First-principles data

Formula	System	Method	Remark	Result
rutile GeO$_{2}$ (P42/mnm) with F/(F+O) = 3.12% (2.2×10²¹ cm⁻³)	periodic array of neutral dopants, at the undoped r2SCAN lattice, no spin-orbit coupling	LAK on r2SCAN geometries	not checked against measurements	E$_{F}$ relative to the CB edge 1.517 eV
2H-phase MoSe$_{2}$ (P63/mmc) with 2.08% Cl-for-Se substitution (dopant concentration 6.7×10²⁰ cm⁻³)	bulk layered crystal, periodic array of neutral dopants, at the undoped r2SCAN+rVV10 lattice, site symmetry 3m, no spin-orbit coupling	HSE06 on r2SCAN+rVV10 geometries	not checked against measurements; another form is close in energy, and other methods may prefer it	Fermi level relative to the conduction band minimum in the rigid-band model of the undoped host with the same number of electrons 0.142 eV; D(E$_{F}$) for rigid bands of the pure host at matched electron density 7.4e+21 per eV per cm³
bromine-doped ZnSe (F-43m) with a dopant concentration of 3.4×10²⁰ atoms/cm³ (1.56% of the selenium replaced)	periodic array of neutral dopants, at the undoped r2SCAN lattice, no spin-orbit coupling	LAK on r2SCAN geometries	not checked against measurements	Fermi level relative to the conduction band minimum in the rigid-band model of the undoped host with the same number of electrons 0.802 eV; D(E$_{F}$) for rigid bands of the pure host at matched electron density 9.2e+20 per eV per cm³
InSb (F-43m) with S on 1.56% of the Sb sites (2.3×10²⁰ cm⁻³)	periodic array of neutral dopants, at the undoped r2SCAN+rVV10 lattice, no spin-orbit coupling	DFT (r2SCAN)	not checked against measurements; the sampled k-points may miss some valleys	Fermi energy measured from the bottom of the conduction band in the dopant-free host with as many added electrons and a uniform neutralizing background 0.841 eV